chromium titanium hafnium nitride CrTiHfN₃ [P3m1, trigonal] | OFR2 (remark: not the ground state) | density of states within about 0.2 eV of the Fermi level: 0.353 states/eV per atom | spin polarisation near the Fermi level: -4.90 % | largest spin moment on one atom: 2.161 μB
hafnium zirconium niobium silicide HfZrNb₂Si₂ [I4mm, tetragonal], Bi_Si defect (next to 4 Hf, 4 Nb and 1 Zr), 1/10 substitution | r2SCAN+SOC | density of states within about 0.4 eV of the Fermi level: 0.436 states/eV per atom
indium gallium antimonide In₂GaSb₃ [C2/m, monoclinic] | LDA | density of states within about 0.4 eV of the Fermi level: 0.384 states/eV per atom
Ti-Mn-Rh-Co compound TiMnRhCo [F-43m, cubic], (1 1 0)-oriented surface, 8.4 Å slab | PBEsol | surface energy: 2.28 J/m²